First-principles data

Within RPBE, iridium solute at the Σ9 (221)[1-10] coincidence-site-lattice symmetric tilt boundary in bcc molybdenum (one solute atom per 0.89 nm²) (remark: the same calculation in r2SCAN missed its lab check) is found to have a segregation energy at the preferred site with respect to the substitutional position in bulk Mo (negative = exothermic) of -1.57 eV.